MgCdPb2O4 (space group Pm, no. 6), +1.8% shear, axes [001] and [010] | PBE | electron effective mass 0.60 m_e
In4AlPAs4 (space group Cm, no. 8), ε_biax = -3% in the (010) plane, all other strains zero | r²SCAN | electron effective mass 0.07 m_e
Y2Sc2InN5 (space group R3m, no. 160), ε_biax = -4.5% in the (11-20) plane, all other strains zero | PBE (remark: doubtful) | electron effective mass 0.32 m_e
Ba2TiSnO6 (space group P4/mmm) | PBE (remark: doubtful) | electron effective mass 0.41 m_e
cubic perovskite lead(II) zirconate | PBEsol | electron effective mass 0.27 m_e
SnGe3O8 (space group C2/m) | rev-vdW-DF2 | electron effective mass 0.18 m_e
Pb4Se3Te (space group P4mm) | rev-vdW-DF2 (remark: doubtful: the gap is so narrow that the bands may be inverted) | electron effective mass 0.22 m_e
YSc2In2N5 (space group Imm2), +1% biaxial strain in the (001) plane | PBEsol | electron effective mass 0.28 m_e